Simulation summary

| Crystal | Space group | Theory | Density ρ [g/cm³] | Energy relative to competing phases [meV per atom] | Cohesive energy per atom [eV/atom] |
|---|---|---|---|---|---|
| rhombohedral Fe3Nb3SbTe3 | No. 160 | r²SCAN+rVV10 | 7.89 | 119 | 4.78 |